Zr(HPO4)F2 [P2, No. 3]; r²SCAN+rVV10; shear modulus 27 GPa; Young's modulus 68 GPa